DFT results

r2SCAN+rVV10 predicts that LiTlTcBr6 (P-31c) has an in-plane (ab) electron effective mass of 4.8 m_e and an electron m* (∥ c) of 6.7 m_e.